DFT results

compound	symmetry	system	method	result
Ga2AlAs2Sb	I-4m2	-0.5% biaxial strain in the (001) plane	PBE	lattice constant a 4.164 Å; lattice constant c 17.71 Å; density 4.738 g/cm³; mean distance to the nearest neighbour 2.531 Å; shortest distance from Al to its first shell of neighbours 2.502 Å; longest distance from Al to its first shell of neighbours 2.502 Å
Pd6Ge2Si	No. 174	biaxial ε∥ = -3.6%, (0001) plane	r2SCAN	lattice constant a 6.368 Å; lattice constant c 3.748 Å; density 10.24 g/cm³; mean distance to the nearest neighbour 2.455 Å; shortest distance from Si to its first shell of neighbours 2.377 Å; longest distance from Si to its first shell of neighbours 2.601 Å
W2Se3Te	No. 156	P3m1 atomic arrangement with 24% mixed pairs	rev-vdW-DF2	lattice constant a 3.359 Å; lattice constant c 13.35 Å; density 9.323 g/cm³; mean distance to the nearest neighbour 2.581 Å
Pd4SiGe3	P21/m	at 9 GPa	r2SCAN	lattice constant a 5.652 Å; lattice constant b 3.433 Å; lattice constant c 12.33 Å; density 9.326 g/cm³; mean distance to the nearest neighbour 2.453 Å; shortest distance from Si to its first shell of neighbours 2.406 Å